According to ωB97M-V//ωB97X-D3(BJ), the gas-phase ion-pair formation e⁻ + TeH(NHMe) → TeH⁻ + NHMe⁺ (rearranged) + e⁻ (remark: not checked against measurements) has a thermochemical threshold energy at 0 K of 5.81 eV.

At the r2SCAN + one-dimensional multiphonon theory with HSE06 coupling level, a carbon interstitial defect (C(i)) in monoclinic hafnia in No. 14 (M_tot = 0 μ_B at q = 0, M_tot = 1 μ_B at q = -1, metastable state at q = 0) (remark: one charge is never the lowest (negative U); the host also self-traps holes; other routes probably dominate; depends on where the coupling is taken; such values missed their lab check badly, and real capture can be far faster) shows a direct multiphonon capture cross-section at 300 K (hole capture at charge -1) of 5.3e-18 cm².

At the r2SCAN+rVV10 level, the reaction OH(surface) + 1/2 F2(g) → F(surface) + 1/2 O2(g) + 1/2 H2(g) on GaN(0001), with OH on three in four of the top Ga atoms and H2O on the rest, after replacing 5.7 OH per nm² by F (1.05 nm² cell) (remark: not checked against measurements; the polar slab has an unscreened field; the starting surface has a lower form) shows a mean reaction energy (from zero up to this coverage) of -0.60 eV.

According to r2SCAN-D4//PBE0-D3(BJ), the gas-phase reaction Si(CH3)3(N(CH3)2) → Si(CH2)(CH3)(N(CH3)2) + CH4 (remark: not checked against measurements) has a reaction enthalpy at 298 K of 196.7 kJ/mol.

At the r2SCAN level, an O atom (bonded to 3 In and 1 Zn; 2.71 Å from the defect) at an O vacancy holding one H (charge -1; as H on metal; the missing O was bonded to 3 In; nearest metals In at 1.9 Å, In at 2.0 Å, In at 2.4 Å, In at 2.7 Å and Zn at 4.0 Å) in a-InZnO (In:Zn = 5:1) (remark: such values missed their lab check; a learned potential made the glass; the structure isn't a minimum in HSE06; it may ionize in a larger cell; metals trap two of the electrons, and in HSE06 such forms are almost never as stable as charge +1) shows a quadrupole coupling C_Q of ¹⁷O of 3.75 MHz and a field-gradient asymmetry η of 0.54.

According to r2SCAN, diffusion of the Mo self-interstitial along the coincidence interface of tetragonal MoSi2(110) with TiN(001) (matched at 6:12 surface cells, rotated by 1.7°, TiN strained by 2.7% and -3.8%) (remark: this method missed its lab check; an idealized interface; the defect's lowest form includes an antisite, and might come apart; a path might leave an antisite behind) has a migration barrier (along [-111]) of 2.70 eV, a migration barrier (in the plane, perpendicular to [-111]) of 2.70 eV, a migration barrier in the easiest direction minus the bulk's of 1.31 eV and a migration barrier in the easiest direction minus the bulk's, plus the segregation energy of -5.55 eV.

At the rev-vdW-DF2 level, Mo(C6H6)(NH2) adsorbed on the Mo/N-terminated (001) surface of β-Mo2N shows a net Bader charge on the adsorbate of -0.23 e, a work function change on adsorption (one adsorbate per 1.08 nm²) of -0.59 eV and a highest harmonic wavenumber of the adsorbate of 3402 cm-1.

According to transition-state theory on rev-vdW-DF2//r2SCAN+rVV10, the reaction SiH4(g) → SiH3* + H* (dissociative adsorption) at the two atoms of one dimer (bare Si and bare Si) on bare Si(001)-(2×1) surface, biaxial strain +3.0% (2.51 nm² supercell) (remark: r2SCAN+rVV10 missed its lab check on barriers) has a log10 of the rate constant of crossing the barrier in s⁻¹ (from the adsorbed state, 800 °C) of 11.0.

At the B2GP-PLYP-D3(BJ)//ωB97X-D3(BJ) level, the gas-phase dissociation NEtMe → CH3CH2NCH2 + H (parent molecule: ethylmethylaminyl radical) (remark: not checked against measurements) shows a bond dissociation energy at 0 K of 1.41 eV.

According to optB88-vdW//r2SCAN+rVV10, dicarbonyl(cyclopentadienyl)cobalt adsorbed on a full inhibitor layer of butanethiol (bound by BuSH → C4H9S* + ½ H2; 5.7 per nm²) on clean Ru(0001) surface (surface cell area 1.57 nm²) (remark: not checked against measurements) has a molecular adsorption energy (negative if bound) of -0.52 eV.

At the rev-vdW-DF2//r2SCAN+rVV10 level, the reaction O-H* + Si3H8 → O-SiH2(SiH3)* + SiH4 on amorphous SiO2 with a methylated surface, used as a model of SiOCH, having 2.8 Si-CH3 and 1.4 OH per square nanometer (surface cell area 1.45 nm²) (remark: not checked against measurements; one patch of a glass that a learned potential made; the slab may have a lower form) shows a reaction energy (from the separated reactants to the adsorbed products) of -1.19 eV, a reaction energy (from the separated reactants to the separated products) of -1.05 eV and a desorption energy of the gaseous product of 0.14 eV.

According to PBE0-D3(BJ)//ωB97X-D3(BJ), dissociative electron attachment to gas-phase BrF3 yielding F⁻ and BrF2 (remark: not checked against measurements) has a thermochemical threshold energy at 0 K of -0.97 eV.

At the r2SCAN+rVV10 level, zb-Al0.75Sc0.25N with 12.5% of the cations replaced by Ca and 4.17% of the N sites left vacant for charge compensation (relaxed lattice parameters and positions (zero stress), one Al30Sc12Ca6N46 SQS, no configurational averaging) shows a mean Bader charge of Al of 2.46 e, a mean Bader charge of Sc of 1.86 e, a mean Bader charge of Ca of 1.42 e and a mean Bader charge of N of -2.28 e.

According to ωB97M-V//ωB97X-D3(BJ), an intermediate of the gas-phase reaction SiCl3(CH2CH2CH3) + Si(NH2)4 → SiCl2(NH2)(CH2CH2CH3) + SiCl(NH2)3 (singlet, whose only reacting bonds are the old Si-N and the new Si-N, off the path; second reactant: a molecular model of an amino group; surface modeled: silicon nitride) (remark: not checked against measurements) has an enthalpy at 298 K relative to the separated reactants of 0.3 kJ/mol.

At the r2SCAN level, an In atom (bonded to 5 O; 3.87 Å from the defect) at interstitial H (charge -1; as H on metal; nearest metals Zn at 1.6 Å, Ga at 1.8 Å, Ga at 2.7 Å, In at 3.1 Å and Ga at 3.3 Å) in amorphous InGaZnO4 (remark: such values missed their lab check, which had only other elements; a learned potential made the glass; usually not the lowest form at this charge) shows a quadrupole coupling C_Q of ¹¹⁵In of -185 MHz and a field-gradient asymmetry η of 0.28.

According to transition-state theory on ωB97M-V//r2SCAN+rVV10 with a CCSD(T) cluster correction, the etch step (*N)2SiF2 + NH3(g) → (*N)SiF2(NH2) + *NH (NH3 breaking the Si-N back bond; once the site has reacted with 1 HF; the site also has a dative bond to *NH2) on Si3N4(0001) (β phase) covered by NH2 at 6.0 per nm² and NH at 6.0 per nm² (1.50 nm² supercell) (remark: r2SCAN+rVV10 missed its lab check on barriers) has a log10 of the rate of crossing the barrier in s⁻¹ (from the gas at 1 Torr, per free site, 25 °C) of -18.7, a log10 of the rate of crossing the barrier in s⁻¹ (from the gas at 1 Torr, per free site, 250 °C) of -10.0, a log10 of the rate of crossing the barrier in s⁻¹ (from the gas at 1 Torr, per free site, 600 °C) of -5.3, a log10 of the rate constant of crossing the barrier in s⁻¹ (from the adsorbed state, 25 °C) of -14.9, a log10 of the rate constant of crossing the barrier in s⁻¹ (from the adsorbed state, 250 °C) of -3.7 and a log10 of the rate constant of crossing the barrier in s⁻¹ (from the adsorbed state, 600 °C) of 2.2.

At the PBEsol on r2SCAN+rVV10 geometries level, the 8-formula-unit anatase TiO2 supercell with 1 Hf substituted for Ti ((001) film at +2% biaxial strain, space group P2, the ideal anatase cell's axes a ≤ b) (remark: not checked against measurements) shows a mean Born effective charge of O along a of -3.09 e, a mean Born effective charge of O along b of -3.09 e and a mean Born effective charge of O along c of -2.84 e.

According to rev-vdW-DF2, the reaction MoH2Cp2(g) + 7 CH3OH(g) → Mo(s) + 7 CO(g) + 10 CH4(g) (remark: this method missed its lab check, putting depositions too far uphill) has an electronic reaction energy of -0.75 eV, a reaction free energy with each gas at 1 bar (200 °C) of -7.60 eV, a reaction free energy with each gas at 1 bar (300 °C) of -8.86 eV and a reaction free energy with each gas at 1 bar (400 °C) of -10.10 eV.

At the r2SCAN-D4/SMD//B3LYP-D4 level, the aqueous cleavage of the Si-Ge bond of SiH(GeH3)(OH)-GeH3 (a cluster model of SiGe) by HF2⁻ (3 further explicit waters, etchant at 1 mol/L, an alternative to the lowest path found, associative path) (remark: this method missed its lab check; ωB97M-V's barriers for Ge and SiGe are far above those from measured etch rates) shows a Gibbs energy barrier at 25 °C (largest rise from the reactants or any minimum reached first) of 54.2 kJ/mol.

According to rev-vdW-DF2//r2SCAN+rVV10, the reaction Hf(OtBu)4 → C16H35HfO4* + H* (by C-H scission; Hf(OtBu)4 = tetrakis(tert-butoxo)hafnium) at a full inhibitor layer of ethanol (bound by EtOH → C2H5O* + ½ H2; 4.7 per nm²), less one molecule per cell, on clean Cu(111) surface (surface cell area 1.48 nm²) (remark: not checked against measurements; the inhibitors move aside, over an unknown barrier) has a transition-state energy (relative to the separated reactants) of 1.00 eV, an activation barrier (from the adsorbed state) of 1.77 eV, a shift of the transition-state energy by the inhibitor (inhibited less uninhibited surface, each at its best site) of 0.53 eV and a reaction energy (from the separated reactants to the adsorbed products) of 0.36 eV.

According to PBEsol + Boltzmann transport with a constant mean free path, HfPtAl in No. 189 (structure optimized with r2SCAN) (remark: the same calculation in r2SCAN missed its lab check; so anisotropic that a polycrystal's value can lie far from the mean) has an ordinary weak-field Hall coefficient at 295 K (negative if electron-like) (field along a) of 5.02 ×10⁻¹⁰ m³/C, an ordinary weak-field Hall coefficient at 295 K (negative if electron-like) (field along c) of 4.63 ×10⁻¹⁰ m³/C and an ordinary weak-field Hall coefficient at 295 K (negative if electron-like) (averaged over directions) of 4.89 ×10⁻¹⁰ m³/C.

At the PBEsol + Boltzmann transport with a constant relaxation time level, PbTa3S6 in No. 193 (structure optimized with r2SCAN) (remark: the same calculation in r2SCAN missed its lab check on Hall coefficients for a constant mean free path; so anisotropic that a polycrystal's value can lie far from the mean) shows an ordinary weak-field Hall coefficient at 295 K (negative if electron-like) (field along a) of 6.84 ×10⁻¹⁰ m³/C, an ordinary weak-field Hall coefficient at 295 K (negative if electron-like) (field along c) of 14.9 ×10⁻¹⁰ m³/C and an ordinary weak-field Hall coefficient at 295 K (negative if electron-like) (averaged over directions) of 9.54 ×10⁻¹⁰ m³/C.

According to LC-ωPBE-D3(BJ)/SMD//B3LYP-D4, the aqueous cleavage of the Si-O bond of Si(CH3)(OH)2-OSiH3 (a cluster model of a low-k organosilicate) by water (helped by F⁻) (3 added explicit waters, c(etchant) = 1 mol/L, along the associative path) (remark: this method missed its lab check; the change with temperature is unreliable; a lower path may exist) has a log10 of the Eyring rate per bond in s⁻¹ (80 °C, 1 mol/L of etchant) of -4.5.

According to rev-vdW-DF2, CHOH* → COH* + H* on the Si-terminated tetragonal WSi2(112) surface (remark: this method missed its lab check; the surface itself rearranges) has an activation barrier from the adsorbed reactant of 1.11 eV.

According to transition-state theory on r2SCAN+rVV10, the reaction Si-C + NH3 → Si-NH2 + H-C of one molecule with one Si-C bond in a-SiCN:H with 39 at.% H (modeled as Si36N22C28H54) (one bond chosen for a low TS, 1.96 Å long, coordination 1 N + 3 C at the attacked Si and 1 H + 3 Si at the leaving C, angles to the bond at that C 102°, 111°, 121°) (remark: not checked against measurements; the glass is a bond-switching model; may be several orders of magnitude too high; no tunnelling or back reaction) has a log10 of the rate constant in s⁻¹ (once the molecule is beside the bond, 25 °C) of -3.5 and a log10 of the rate per bond in s⁻¹ (in equilibrium with the gas at 1 bar, 25 °C) of -5.1.

At the HSE06 level, wurtzite GaN with Yb on 4.17% of the cation sites (stress-free, one quasi-random Ga46Yb2N48 cell) (remark: not checked against measurements) shows an electromechanical coupling kt² of 2.2 %.

According to r2SCAN-D4//ωB97X-D3(BJ), dissociative electron ionisation of an isolated CFBr3 molecule into CFBr2⁺, atomic bromine and 2 outgoing electrons has a thermochemical threshold energy at 0 K of 10.40 eV.

According to r2SCAN + T-matrix and Boltzmann transport, an arsenic interstitial defect (As(i)) in α-aluminum oxide in No. 167 (q = +3, without phonon-carrier scattering, orientational average) (remark: this method missed its lab check on dopants that give free carriers; the defect's scattering is probably a little low) has a threshold defect concentration (lowering the lattice thermal conductivity at 300 K by 10%) of 1.5e+19 cm⁻³ and a threshold defect concentration (lowering the lattice thermal conductivity at 300 K by 50%) of 2.5e+20 cm⁻³.

According to PBEsol on HSE06 geometries, a nitrogen-for-oxygen substitution (N(O)) in magnesium oxide (charge 0, spin 1/2, about D3d symmetry, nucleus: N with 6 Mg at 2.13 to 2.14 Å, part of the defect and with the most spin) has an isotropic ¹⁴N hyperfine coupling a of 11.5 MHz, an axial ¹⁴N hyperfine coupling b (A∥ = a + 2b) of 31.4 MHz, a quadrupole coupling eQVzz/h of ¹⁴N of 6.06 MHz and a net spin on the atom (in its Voronoi cell) of 0.695 electrons.

At the transition-state theory on r2SCAN+rVV10 level, the reaction [C2H6N]* + Ru(tmm)(CO)3 → [C2H6N]Ru(tmm)(CO)2* + CO (Ru(tmm)(CO)3 = tricarbonyl(trimethylenemethane)ruthenium) at a full inhibitor layer of bis(dimethylamino)dimethylsilane (bound by SiMe2(NMe2)2 → SiC4H12N* + C2H6N*; 1.1 per nm²) on clean (100) surface of TiN (in-plane cell area 1.78 nm², pressure of the gas 10 Pa) (remark: not checked against measurements; its electronic state is in doubt; other bonds change too; with estimated vibrations) shows a log10 of the reverse rate constant in s⁻¹ (250 °C) of 11.3, a Arrhenius activation energy of desorption of the gaseous product (250 °C) of 0.99 eV, a log10 of the prefactor of desorption of the gaseous product in s⁻¹ (250 °C) of 13.9 and a log10 of the rate constant of desorption of the gaseous product in s⁻¹ (250 °C) of 4.4.

According to r2SCAN ΔSCF on HSE06+D3(BJ) geometries, a Hf atom (bonded to 6 O at 2.02 to 2.46 Å; 2.1 Å from the defect's centre; 2.0 Å into the amorphous HfO2 from the interface) at an O dangling bond (backed by one Hf) (charge -1; 2.0 Å into the amorphous HfO2 from the interface) in a stack of amorphous HfO2 on monolayer MoS2 (remark: atoms' shifts narrowly missed their lab check; one small model of the interface; the frozen core made Hf's shifts 21% too large in test molecules) has a core-level Hf 4f binding-energy shift (relative to the mean line inside the amorphous HfO2 without the defect) of -0.41 eV.

At the scalar-relativistic r2SCAN level, an isolated pair of neutral Mo and Pb atoms (lowest electronic state found, the interaction energy over the bare nuclei's repulsion) (remark: not checked against measurements; lacks spin-orbit coupling, which matters here) shows a screening function (1.8 Å apart) of 0.000377, a screening function (2 Å apart) of 0.000135, a screening function (2.2 Å apart) of 1.6e-05, a screening function (2.4 Å apart) of -3.64e-05 and a screening function (2.6 Å apart) of -6.51e-05.